Simulation summary

PbInRh4La4 (C2/m) by optPBE-vdW -> density of states within about 0.2 eV of the Fermi energy 0.790 states/eV per atom
SnIn2Cu4Sb (Pm) by HSEsol -> density of states within about 0.2 eV of the Fermi energy 0.273 states/eV per atom
GaNiTa (Cmcm), biaxially strained by -2% in the (010) plane by DFT (r2SCAN) -> density of states within about 0.2 eV of the Fermi energy 0.421 states/eV per atom, energy difference ΔE with respect to the unstrained lattice 7.396 meV per atom, direction-averaged in-plane stress σ_ip (positive for tension) -4.089 GPa
Mo3Ru7 (P-6m2) by SOGGA -> density of states within about 0.2 eV of the Fermi energy 0.932 states/eV per atom